First-principles data

Compound & Space group & System & Theory & Remark & Result & expt. \\
\hline
CsK$_5$Sb$_2$ & P3m1 & - & r²SCAN & - & calculated minimum direct band gap 0.768 eV & - \\
SrInAlF6 & P312 & on the lattice of CaInAlF6 & DD-r2SCANH & - & calculated minimum direct band gap 6.793 eV & - \\
C$_8$H$_7$ClO$_2$Ru & P-1 & - & r2SCAN+D3(BJ) & - & calculated minimum direct band gap 2.982 eV & - \\
CBrN & I4mm & - & HSE06+D3(BJ) & - & calculated minimum direct band gap 6.491 eV & - \\
K3In2Br5 & I4/mmm & -3.6% biaxial strain in the (100) plane & GW (G₀W₀@r2SCAN) & - & calculated minimum direct band gap 2.799 eV & - \\
Ba$_2$MgS$_2$Br$_2$ & I4/mmm & - & LDA & - & calculated minimum direct band gap 2.690 eV & - \\
Al7AsSb6 & I-4m2 & - & HISS+SOC & - & calculated minimum direct band gap 1.591 eV & - \\
calcium tetraborate (CaB$_4$O$_7$) & Cmcm & +3.6% biaxial strain in (001), no Poisson relaxation & HSE06 & - & calculated minimum direct band gap 8.369 eV & - \\
corundum-type indium sulphide & - & under uniaxial strain of +1.5% in the [0001] direction, other dimensions fixed & HSE06 & - & calculated minimum direct band gap 1.572 eV; orientationally averaged effective hole mass (harmonic average) 0.656 m_e; energy relative to the unstrained structure 1.755 meV per atom; tension-positive uniaxial stress 1.778 GPa & unstrained In2S3 (β, I41/amd): smallest direct gap 2.03 eV (300 K, optical) \\
CsAlAsH & P3m1 & +0.8% biaxial strain parallel to (0001) & r²SCAN & - & calculated minimum direct band gap 2.288 eV & - \\
Ga$_2$SnTe & I-42d & +3% uniaxial deformation along [100] & PBE0 & - & calculated minimum direct band gap 0.997 eV & - \\
SnAt$_2$ & R-3m & - & DD-r2SCANH & - & calculated minimum direct band gap 1.780 eV & - \\
In$_4$AlPAs$_4$ & Imm2 & - & PBEsol+D3(BJ) & doubtful: the gap is so narrow that the bands may be crossed or inverted & calculated minimum direct band gap 0.057 eV & - \\
hafnium triselenide (HfSe$_3$) & P2$_1$/m & +0.75% uniaxial deformation along [010] & HSE06+D3 & - & calculated minimum direct band gap 1.421 eV; energy relative to the unstrained structure 0.505 meV per atom; tension-positive uniaxial stress 0.963 GPa & - \\
C$_5$H$_4$O$_3$ & P2$_1$/c & at 6 GPa & DD-PBE0 & - & calculated minimum direct band gap 5.659 eV & - \\
InBNP & C2/m & - & HSE06 & - & calculated minimum direct band gap 2.250 eV; orientationally averaged effective hole mass (harmonic average) 0.427 m_e & - \\